Computed values

Formula	Symmetry	System	Method	Result
orthorhombic HfN2Ti	Pmmn	-	r2SCAN+rVV10	D(E) averaged from about 0.2 eV below to about 0.2 eV above E_F 0.351 states/eV per atom
orthorhombic BaCoGe2Mn	Fdd2	(010) facet, 5.3 Å thick	DFT (PBE)	net magnetic moment μ 0.80 μB per atom